Computed values

Calculations on CsK3I4 (Pm-3m) with PET-OMAD-S (machine-learned potential) yield an E$_{form}$ of -1.58 eV per atom.
Calculations on TiWRhCu (P4mm) with PBEsol yield an E$_{form}$ of -0.15 eV per atom.
Calculations on ScPb3S4 (Pm-3m) with LDA yield an E$_{form}$ of -0.81 eV per atom.
Calculations on Al2AsP (R-3m) with PBE yield an E$_{form}$ of -0.27 eV per atom.
With RPBE, we obtain for ordered Sn$_{0.25}$Si$_{0.75}$ (P3m1) an E$_{form}$ of 0.15 eV per atom.
With WC, we obtain for rock salt HfN an E$_{form}$ of -2.14 eV per atom. Experimentally, it has a formation enthalpy of -374 kJ/mol (298 K).
Calculations on Sc$_{2}$BGe$_{2}$ (I4/mmm) with PET-OMAD-S (machine-learned potential) yield an E$_{form}$ of -0.16 eV per atom.
Calculations on antiperovskite Ni$_{3}$CdN with PET-OMat-S (machine-learned potential) yield an E$_{form}$ of -0.09 eV per atom.